Computed values

La2NiPdMn2Ge4 [C222, #21] | PBEsol+DMFT | largest lasting moment of a d shell in the paramagnet: 3.151 μB | largest instantaneous moment of a d shell: 3.386 μB
NbPtGa [F-43m] | PBEsol+DMFT | largest lasting moment of a d shell in the paramagnet: 0.018 μB | largest instantaneous moment of a d shell: 1.724 μB
AuNi5 [Cmmm, #65] | PBEsol+DMFT | largest lasting moment of a d shell in the paramagnet: 0.357 μB | largest instantaneous moment of a d shell: 1.034 μB | mass enhancement of the quasiparticles: 2.430
MnPb2 [I4/mcm], +3% shear strain between [110] and [001] | PBEsol+DMFT | largest lasting moment of a d shell in the paramagnet: 3.617 μB | largest instantaneous moment of a d shell: 3.736 μB
MoWTe4 [P-3m1, #164], 2 + 2 superlattice | PBEsol+DMFT | largest lasting moment of a d shell in the paramagnet: 0.024 μB | largest instantaneous moment of a d shell: 1.785 μB
Mn2CoGe [F-43m], +0.75% uniaxial strain along [001] | PBEsol+DMFT | largest lasting moment of a d shell in the paramagnet: 3.323 μB | largest instantaneous moment of a d shell: 3.526 μB
Ta4TiC2N3 [P3m1] | PBEsol+DMFT | largest lasting moment of a d shell in the paramagnet: 0.146 μB | largest instantaneous moment of a d shell: 1.392 μB | mass enhancement of the quasiparticles: 1.081
AlTiSiN [P6_3mc, #186] | PBEsol+DMFT | largest lasting moment of a d shell in the paramagnet: 0.206 μB | largest instantaneous moment of a d shell: 1.622 μB | mass enhancement of the quasiparticles: 1.174
VPd2 [Cmcm, #63] | PBEsol+DMFT | largest lasting moment of a d shell in the paramagnet: 0.920 μB | largest instantaneous moment of a d shell: 2.157 μB | mass enhancement of the quasiparticles: 1.808
ScHfTi2O4 [P2/m] | PBEsol+DMFT | largest lasting moment of a d shell in the paramagnet: 0.632 μB | largest instantaneous moment of a d shell: 1.654 μB | mass enhancement of the quasiparticles: 1.535
Sc2RuAl [Fm-3m] | PBEsol+DMFT | largest lasting moment of a d shell in the paramagnet: 0.074 μB | largest instantaneous moment of a d shell: 1.464 μB | mass enhancement of the quasiparticles: 1.055
La3Ni2O6 [I4/mmm] | PBEsol+DMFT | largest lasting moment of a d shell in the paramagnet: 1.353 μB | largest instantaneous moment of a d shell: 1.591 μB